Q: What does r²SCAN give for bromopyromorphite (BrO12P3Pb5)?
A: The electron occupation of the 6s subshell per lead atom is 1.9, the occupied Pb 6s band centre relative to the VBM is -5.24 eV, the electron occupation of the 6p subshell per lead atom is 0.9, the occupied Pb 6p band centre relative to the VBM is -3.50 eV, the electron occupation of the 3p subshell per phosphorus atom is 1.0 and the occupied P 3p band centre relative to the VBM is -5.09 eV.

Q: What does r²SCAN give for Pt6RhSn in P4/mmm, tetragonal?
A: The free-carrier plasma frequency is 3.62 eV, the rms band velocity at the Fermi level is 2.96 ×10⁵ m/s, the resistivity–mean free path product (ρλ) is 12.9 ×10⁻¹⁶ Ω m², the min. plasma freq. is 2.81 eV, the Drude plasma energy (maximum over directions) is 3.96 eV and the ρ × λ (best axis) is 11.1 ×10⁻¹⁶ Ω m².